DFT results

- trigonal NiCuP<sub>2</sub> in P-3m1: PET-OMat-S (machine-learned potential) elastic stiffness c44 21.76 GPa, isotropic Poisson ratio (VRH) 0.375, longitudinal sound speed in the polycrystalline material 5.493 km/s, polycrystalline shear wave velocity 2.454 km/s, θ<sub>D</sub> from the mean sound velocity 346.0 K
- hexagonal KAuI<sub>2</sub> in P6<sub>3</sub>/mmc: GGA-PBEsol (remark: doubtful) hole effective mass m<sub>h</sub>* harmonically averaged over directions 1.297 m0
- monoclinic AlGa<sub>3</sub>P<sub>3</sub>As in Pm: r2SCAN meta-GGA volume per atom 20.9 Å3/atom
- InTiAl2Sb4 in I-4: vdW-DF2 net magnetic moment μ 0.12 μB/atom
- cubic Cu<sub>3</sub>AsS<sub>4</sub> in P-43m, +2.4% biaxial strain in the (001) plane: r2SCAN meta-GGA computed bandgap 0.00 eV; vs experimental value: unstrained Cu3AsS4 (phase not stated): band gap = 1.24 eV (298 K)
- rhombohedral AgAl<sub>4</sub> in R-3m, +2% uniaxial strain along [11-20], other dimensions held: HSEsol average DOS within approximately ±0.2 eV of the Fermi level 0.270 states/eV per atom, elastic strain energy 3.838 meV/atom, uniaxial stress (tension positive) 3.492 GPa
- orthorhombic HfFe<sub>3</sub>Al<sub>2</sub> in Cmmm: r2SCAN meta-GGA (remark: doubtful: the cell isn't fully relaxed) net magnetic moment μ 0.75 μB/atom
- cubic Ti<sub>6</sub>PdIn in Pm-3: PET-MAD-S 1.6 (machine-learned potential) lowest ω<sub>opt</sub>(Γ) (< 0 if imaginary) 122.5 1/cm
- hexagonal YFI<sub>2</sub> in P6<sub>3</sub>/mmc, +3% biaxial strain in the (11-20) plane, other dimensions held: rVV10 lowest ω<sub>opt</sub>(Γ) (< 0 if imaginary) 11.18 1/cm
- tetragonal NbTiC in P4/nmm: mBEEF average DOS within approximately ±0.2 eV of the Fermi level 0.577 states/eV per atom
- rhombohedral SrCa<sub>3</sub>Pt<sub>6</sub>Cu<sub>2</sub> in R3m: r²SCAN+SOC average DOS within approximately ±0.4 eV of the Fermi level 0.472 states/eV per atom
- cubic Sr<sub>2</sub>AgAs in Fm-3m: GGA-PBEsol volume per atom 26.9 Å3/atom